Calculated properties

formula  space group  functional  CIELAB lightness L*  a* (CIELAB colour)  b* value  CIELAB chroma C*
AgAl7La2  No. 115  r2SCAN  83  1  3  3
Ta4Rh3Pd9  P-6m2  r2SCAN  82  -1  -1  2